First-principles data

monoclinic W4Nb3Mo [No. 8], +0.75% equibiaxial strain in (001) | DFT-PBEsol | volume: 16 A^3/atom
tetragonal AgIn2BiS2 [No. 119] | DFT-PBEsol | volume: 28 A^3/atom